Q: What does LDA give for MoIn₄ in Im3̄m?
A: The E_f is 0.0 eV/atom.

Q: What does PBEsol give for SnGeO₄ in I4̄m2 (+2% biaxial strain in the (001) plane)?
A: The minimum optical phonon frequency ω_min at the Γ point (imaginary modes negative) is 105.9 cm⁻¹, the κl,avg (300 K) is 6.317 W/(m K), the c-axis lattice thermal conductivity at room temperature is 5.946 W/(m K) and the mean κ_lat of the monoisotopic crystal at room temperature is 6.365 W/(m K).

Task: estimate the PBEsol result for Ti₃W₂Zn in Cmmm.
Answer: average volume per atom 15 Å3/atom

Q: What does N12 give for TaPd2 in I4/mmm?
A: The K0 is 217 GPa.

Task: estimate the HSE06 result for TiTaNbAl₅ in P4/mmm.
Answer: E_f -0.4 eV/atom

Q: What does r2SCAN give for Mn₃ZnN antiperovskite?
A: The spin polarization around the Fermi energy is -53.85 % and the maximum zone-centre vibrational frequency of the computational cell is 651.0 cm⁻¹.

Q: What does vdW-DF3-opt1 give for PtZn₂ in P3̄m1 (remark: without LO-TO splitting)?
A: The ω_max(Γ) is 207 cm⁻¹.

Task: estimate the r2SCAN result for chalcopyrite ZnSnAs2 in I-42d (-2.4% uniaxial strain along [001]) (remark: without LO-TO splitting).
Answer: ω_max(Γ) 237 cm⁻¹